DFT results

Calculations on LuSbO4 in I41/a with r²SCAN+D3(BJ)-ATM yield a formation enthalpy of -2.59 eV per atom.